[PBE0-D3(BJ)//ωB97X-D3(BJ)] the gas-phase reaction Hf(MeCp)2(CH3)2 + cyclo[CH2SiH2CH2SiH2] → Hf(CH2SiH2CH2SiH2CH3)(MeCp)2(CH3), second reactant: a molecular model of a carbosilane ring of two Si; surface modeled: a low-k organosilicate (remark: not checked against measurements; another of the model's groups binds in the highest saddle, which may lie too low): activation enthalpy at 298 K (from separated reactants, singlet path) = 143.5 kJ/mol
[CCSD(T)//ωB97M-V] gas-phase reaction BiH2Br → BiH + HBr (remark: not checked against measurements; the products need a change of spin): activation enthalpy at 298 K (one step) = 134.3 kJ/mol
[ωB97M(2)//PBE0-D3(BJ)] gas-phase reaction Ru(thd)2(CO)2 + H2 → RuH(thd)(CO)2 + Hthd, thd: 2,2,6,6-tetramethyl-3,5-heptanedionato (remark: not checked against measurements; oxidative addition wasn't searched): activation enthalpy at 298 K (one step, from separated reactants) = 165.7 kJ/mol
[r²SCAN-D4//PBE0-D3(BJ)] the gas-phase reaction AlMeCl2 + HF → AlMeFCl + HCl (remark: not checked against measurements; the saddle lies below the separated products; the reactants first form a complex; the barrier from the reactants' complex may be much higher): activation enthalpy at 298 K (one step, from separated reactants) = -54.2 kJ/mol
[r²SCAN-D4//PBE0-D3(BJ)] the gas-phase reaction Sr(NEtMe)2 → SrH(NEtMe) + MeN=CHMe (remark: not checked against measurements; the saddle lies below the separated products): activation enthalpy at 298 K (one step) = 81.1 kJ/mol
[r²SCAN-D4//ωB97X-D3(BJ)] gas-phase reaction WF6 + cyclo[OSiH2OSiH2OSiH2OSiH2] → W(OSiH2OSiH2OSiH2OSiH2F)F5, second reactant: a molecular model of a siloxane ring of four Si; surface modeled: silica (remark: not checked against measurements; part of the path wasn't followed, so the barrier may be higher): activation enthalpy at 298 K (from separated reactants, singlet path) = 72.1 kJ/mol
[CCSD(T)//PBE0-D3(BJ)] gas-phase reaction SiH2(NMe2)2 + HF → SiHF(NMe2)2 + H2 (remark: not checked against measurements; the barrier from the reactants' complex may be much higher): activation enthalpy at 298 K (one step, from separated reactants) = 106.4 kJ/mol
[PBE0-D3(BJ)//ωB97X-D3(BJ)] gas-phase protolysis RhCp(CO)2 + HCOOH → Rh(HCOO)(CO)2 + CpH (remark: the same calculation in ωB97M-V missed its lab check on activation energies; part of the path wasn't followed, so the barrier may be higher): activation enthalpy at 298 K (from separated reactants, singlet path) = 82.2 kJ/mol